First-principles data

At the rev-vdW-DF2 on r2SCAN+rVV10 geometries level, one HF molecule in GeS$_{2}$ (amorphous) (single-cell bottleneck, center-to-nearest-atom distance 2.37 Å in the pristine glass, closest approach 2.02 Å between H and S) (remark: not checked against measurements; a learned potential made the glass) shows an activation energy for permeation, from the gas phase to the top of the easiest path through the glass of -0.02 eV and a migration energy E$_{m}$ (deepest site to the peak of the lowest-barrier path across the glass) of 0.41 eV.
According to rev-vdW-DF2 on r2SCAN+rVV10 geometries, one H2O molecule in MgSiO$_{3}$ (amorphous) (at one cell's bottleneck, in a ring of 2 Mg, 5 Si and 7 O atoms, centred 1.75 Å from the nearest atom of the undisturbed glass, closest contact H to O 1.85 Å) (remark: not checked against measurements; a learned potential made the glass; for the intact gas, which may also react with the glass; one of the path's saddles is unconfirmed, so the barrier may be too low; a lower path may be missing) has an activation energy for permeation, from the gas phase to the top of the easiest path through the glass of 1.42 eV and a migration energy E$_{m}$ (deepest site to the peak of the lowest-barrier path across the glass) of 2.14 eV.
According to rev-vdW-DF2 on r2SCAN+rVV10 geometries, one Ar atom in Ta$_{3}$N$_{5}$ (amorphous) (at one cell's bottleneck, in a ring of 5 Ta and 5 N atoms, centred 1.58 Å from the nearest atom of the undisturbed glass, closest contact Ar to N 2.49 Å) (remark: not checked against measurements; a learned potential made the glass; bonds of the glass change; a lower path may be missing) has an activation energy for permeation, from the gas phase to the top of the easiest path through the glass of 6.58 eV and a migration energy E$_{m}$ (deepest site to the peak of the lowest-barrier path across the glass) of 5.47 eV.
According to PBE0-D3(BJ) on r2SCAN+rVV10 geometries, one CO2 molecule in TiSi$_{2}$O$_{6}$ (amorphous) (at one cell's bottleneck, in a ring of 1 Ti, 7 Si and 8 O atoms, centred 1.98 Å from the nearest atom of the undisturbed glass, closest contact C to O 2.42 Å) (remark: not checked against measurements; a learned potential made the glass; for the intact gas, which may also react with the glass) has an activation energy for permeation, from the gas phase to the top of the easiest path through the glass of 1.13 eV and a migration energy E$_{m}$ (deepest site to the peak of the lowest-barrier path across the glass) of 1.52 eV.
At the PBE0-D3(BJ) on r2SCAN+rVV10 geometries level, one N2 molecule in Ga$_{2}$O$_{3}$ (amorphous) (single-cell bottleneck, center-to-nearest-atom distance 1.81 Å in the pristine glass, closest approach 2.26 Å between N and O) (remark: not checked against measurements; a learned potential made the glass; bonds of the glass change; for the intact gas, which may also react with the glass; the barrier is only a lower bound for its path) shows an activation energy for permeation, from the gas phase to the top of the easiest path through the glass of 3.62 eV and a migration energy E$_{m}$ (deepest site to the peak of the lowest-barrier path across the glass) of 2.69 eV.
At the r2SCAN on r2SCAN+rVV10 geometries level, one H2 molecule in ZnSnO$_{3}$ (amorphous) (remark: not checked against measurements; a learned potential made the glass; for the intact gas, which may also react with the glass; in some cells one of the path's saddles is unconfirmed, so the barrier may be too low, or a lower path may be missing, or the gas reacts beyond the saddle, or the energy may include a settling of the glass) shows a median E$_{a}$ for permeation (highest transition state on the easiest route through the glass vs. the free gas, n = 3 cells) of 1.79 eV.
According to r2SCAN+rVV10, one Kr atom in Y$_{2}$Si$_{2}$O$_{7}$ (amorphous) (at one cell's bottleneck, in a ring of 4 Y, 3 Si and 7 O atoms, centred 0.24 Å from the nearest atom of the undisturbed glass, closest contact Kr to O 2.57 Å) (remark: not checked against measurements; a learned potential made the glass; bonds of the glass change; a lower path may be missing) has an activation energy for permeation, from the gas phase to the top of the easiest path through the glass of 4.51 eV, a migration energy E$_{m}$ (deepest site to the peak of the lowest-barrier path across the glass) of 3.94 eV and a permeation-barrier zero-point correction ΔE$_{ZPE}$ of 0.02 eV.
At the r2SCAN on r2SCAN+rVV10 geometries level, one N2 molecule in InGaZnO$_{4}$ (amorphous) (remark: not checked against measurements; a learned potential made the glass; in some cells the gas reacts beyond the saddle, or the gas is partly an ion, which semilocal DFT favours, or a lower path may be missing, or what the saddle joins is unconfirmed, or the barrier is only a lower bound for its path, or one of the path's saddles is unconfirmed, so the barrier may be too low) shows a median E$_{a}$ for permeation (highest transition state on the easiest route through the glass vs. the free gas, n = 5 cells) of 4.15 eV and a median of E$_{TS}$ − E$_{min}$ for diffusion over 5 cells (TS: highest point of the easiest path through the glass, min: lowest-energy site) of 2.76 eV.
According to PBE0-D3(BJ) on r2SCAN+rVV10 geometries, one H2 molecule in Hf$_{2}$Si$_{2}$O$_{5}$N$_{2}$ (amorphous) (at one cell's bottleneck, in a ring of 3 Hf, 4 Si, 3 N and 4 O atoms, centred 1.86 Å from the nearest atom of the undisturbed glass, closest contact H to O 2.13 Å) (remark: not checked against measurements; a learned potential made the glass) has an activation energy for permeation, from the gas phase to the top of the easiest path through the glass of 0.68 eV and a migration energy E$_{m}$ (deepest site to the peak of the lowest-barrier path across the glass) of 0.81 eV.
At the PBE0-D3(BJ) on r2SCAN+rVV10 geometries level, one NO molecule in organosilicate glass (SiCOH) with one methyl group to each Si (modelled as Si22C22O33H66) (at one cell's bottleneck, centred 1.91 Å from the nearest atom of the undisturbed glass, closest contact O to H 2.50 Å) (remark: not checked against measurements; the glass is a bond-switching model; the search can miss sites where the gas takes an electron or reacts; the top is approximate, as no saddle converged) shows an activation energy for permeation, from the gas phase to the top of the easiest path through the glass of 0.04 eV and a migration energy E$_{m}$ (deepest site to the peak of the lowest-barrier path across the glass) of 0.25 eV.
At the r2SCAN on r2SCAN+rVV10 geometries level, one He atom in LaAlO$_{3}$ (amorphous) (at one cell's bottleneck, in a ring of 2 Al, 2 La and 4 O atoms, centred 1.2 Å from the nearest atom of the undisturbed glass, closest contact He to O 2.18 Å) (remark: not checked against measurements; a learned potential made the glass; bonds of the glass change) shows an activation energy for permeation, from the gas phase to the top of the easiest path through the glass of 1.26 eV and a migration energy E$_{m}$ (deepest site to the peak of the lowest-barrier path across the glass) of 0.99 eV.
According to r2SCAN on r2SCAN+rVV10 geometries, one H2O molecule in Na$_{2}$Si$_{2}$O$_{5}$ (amorphous) (at one cell's bottleneck, in a ring of 4 Na, 2 Si and 6 O atoms, centred 0.4 Å from the nearest atom of the undisturbed glass, closest contact H to O 1.60 Å) (remark: not checked against measurements; a learned potential made the glass; bonds of the glass change; for the intact gas, which may also react with the glass; a lower path may be missing) has an activation energy for permeation, from the gas phase to the top of the easiest path through the glass of 0.38 eV and a migration energy E$_{m}$ (deepest site to the peak of the lowest-barrier path across the glass) of 1.39 eV.
At the r2SCAN on r2SCAN+rVV10 geometries level, one HF molecule in hybrid organosilica glass (SiCOH) with CH$_{2}$ substituted for one in four bridging oxygens (simulation cell Si$_{32}$C$_{16}$O$_{48}$H$_{32}$) (at one cell's bottleneck, in a ring of 11 Si, 5 C and 6 O atoms, centred 1.52 Å from the nearest atom of the undisturbed glass, closest contact F to H 2.17 Å) (remark: not checked against measurements; the glass is a bond-switching model) shows an activation energy for permeation, from the gas phase to the top of the easiest path through the glass of -0.02 eV and a migration energy E$_{m}$ (deepest site to the peak of the lowest-barrier path across the glass) of 0.45 eV.
According to PBE0-D3(BJ) on r2SCAN+rVV10 geometries, one CO molecule in As$_{2}$Se$_{3}$ (amorphous) (single-cell bottleneck, center-to-nearest-atom distance 2.17 Å in the pristine glass, closest approach 3.07 Å between C and Se) (remark: not checked against measurements; a learned potential made the glass) has an activation energy for permeation, from the gas phase to the top of the easiest path through the glass of 0.31 eV and a migration energy E$_{m}$ (deepest site to the peak of the lowest-barrier path across the glass) of 0.58 eV.
According to r2SCAN+rVV10, one He atom in CaMgSi$_{2}$O$_{6}$ (amorphous) (remark: not checked against measurements; a learned potential made the glass; in some cells what the saddle joins is unconfirmed, or the barrier is only a lower bound for its path) has a median E$_{a}$ for permeation (highest transition state on the easiest route through the glass vs. the free gas, n = 5 cells) of 0.87 eV, a permeation barrier height ΔE‡ + ΔZPE (highest point of the easiest path through the glass minus the free gas, median of 5 cells) of 0.93 eV, a median of E$_{TS}$ − E$_{min}$ for diffusion over 5 cells (TS: highest point of the easiest path through the glass, min: lowest-energy site) of 0.81 eV and a diffusion barrier height ΔE‡ + ΔZPE (highest point of the easiest path through the glass minus the lowest site, median of 5 cells) of 0.85 eV.
At the r2SCAN+rVV10 level, one Ar atom in amorphous WO3 (at one cell's bottleneck, centred 2.92 Å from the nearest atom of the undisturbed glass, closest contact Ar to O 2.99 Å) (remark: not checked against measurements; a learned potential made the glass; its cells are open ones, with large voids) shows an activation energy for permeation, from the gas phase to the top of the easiest path through the glass of -0.09 eV, a migration energy E$_{m}$ (deepest site to the peak of the lowest-barrier path across the glass) of 0.17 eV and a permeation-barrier zero-point correction ΔE$_{ZPE}$ of 0.01 eV.
According to r2SCAN on r2SCAN+rVV10 geometries, one N2 molecule in GeSe (amorphous) (at one cell's bottleneck, in a ring of 8 Ge and 5 Se atoms, centred 2.01 Å from the nearest atom of the undisturbed glass, closest contact N to Se 2.78 Å) (remark: not checked against measurements; a learned potential made the glass; the barrier is only a lower bound for its path; a lower path may be missing; the top is approximate, as no saddle converged) has an activation energy for permeation, from the gas phase to the top of the easiest path through the glass of 1.73 eV and a migration energy E$_{m}$ (deepest site to the peak of the lowest-barrier path across the glass) of 1.69 eV.